First-principles data

[HSE06] wurtzite AlN (space group P63mc), Pt on Al's site, charge +1, spin 1, about C3v symmetry, nucleus: Al with 4 N at 1.88 to 1.90 Å, 5.39 Å from the atom with the most spin, mean of 3 alike (remark: the isotropic part lacks core polarization): aluminum-27 A-tensor principal value closest to zero = 0.00 MHz, intermediate-magnitude principal component of A(²⁷Al) = -0.49 MHz, largest-magnitude principal component of A(²⁷Al) = -0.55 MHz
[PBEsol on HSE06 geometries] monoclinic ZrO2 (space group P2_1/c), Ti_Zr-Va_O complex, charge -1, spin 1/2, on the O site with 3 Zr at a mean 2.09 Å, about C1 symmetry, nucleus: Ti with 6 O at 2.04 to 2.40 Å, part of the defect and with the most spin: atomic spin population (Voronoi partitioning) = 0.845 electrons